Q: What does rev-vdW-DF2 give for AlF₃ adsorbed on the W (110) facet (remark: this method missed its lab check on binding energies)?
A: The harmonic Gibbs free energy of adsorption at 10 Pa and 200 °C is -0.72 eV, the harmonic Gibbs free energy of adsorption at 10 Pa and 300 °C is -0.47 eV and the harmonic Gibbs free energy of adsorption at 10 Pa and 400 °C is -0.23 eV.